First-principles data

When FePtNi2 [Pmma] is calculated with RPBE (remark: doubtful: it includes the strain energy of another functional's geometry), the enthalpy of formation is -0.14 eV/atom.

When Hf₃Co₃Ge₂Si [P-62m] is calculated with MS2 (remark: doubtful: it includes the strain energy of another functional's geometry), the enthalpy of formation is -0.71 eV/atom.

We ran r2SCAN on Bi2TiFeO6 [Amm2] and found that its enthalpy of formation is -1.89 eV/atom.

When TaNbS₅ [I4mm] is calculated with LDA, the enthalpy of formation is -0.62 eV/atom.

When MoCoNiSi6 [I4mm] is calculated with PBEsol, the enthalpy of formation is -0.39 eV/atom.

When Al₆N₅P [Cm] is calculated with PBE, the enthalpy of formation is -1.09 eV/atom.

When Na3LiMn8O16 [Pm] is calculated with PBE+U, the enthalpy of formation is -1.99 eV/atom.

We ran LDA on AuScSSe [P3m1] and found that its enthalpy of formation is -0.95 eV/atom.

We ran MS2 on cubic perovskite yttrium orthoaluminate [Pm-3m] (remark: doubtful: it includes the strain energy of another functional's geometry) and found that its enthalpy of formation is -3.31 eV/atom. Experimentally, YAlO3 (perovskite, Pnma) has a formation enthalpy of -1813.4 kJ/mol (298 K).

We ran LDA on Pb2TiSnO6 [P4/mmm] (remark: doubtful: it includes the strain energy of another functional's geometry) and found that its enthalpy of formation is -2.13 eV/atom.

When HfTaSe₄ [C2/m] is calculated with optB86b-vdW (remark: doubtful: it includes the strain energy of another functional's geometry), the enthalpy of formation is -1.05 eV/atom.

When InGaAl₂O₆ [R3] (R3 chemical order, 88% hetero-pairs) is calculated with r2SCAN, the enthalpy of formation is -2.62 eV/atom.